Ba<sub>2</sub>AlSnAs (#11); r2SCAN; mean distance from the Al site to its first shell of neighbours: 2.375 Å
Al<sub>4</sub>NAs<sub>3</sub> (#25); r2SCAN (remark: doubtful: the result may have an error that comes from the set-up or the analysis); mean distance from the Al site to its first shell of neighbours: 2.209 Å
Ta<sub>2</sub>AlWN<sub>2</sub> (#11); r2SCAN; mean distance from the Al site to its first shell of neighbours: 2.395 Å
Y<sub>3</sub>Al<sub>3</sub>Ta<sub>2</sub>O<sub>14</sub> (#5); r2SCAN; mean distance from the Al site to its first shell of neighbours: 2.322 Å
Al7Mn2 (C2/m); r2SCAN; mean distance from the Al site to its first shell of neighbours: 2.797 Å
Al<sub>5</sub>N<sub>2</sub>As<sub>2</sub>Sb (#8); r2SCAN; mean distance from the Al site to its first shell of neighbours: 2.150 Å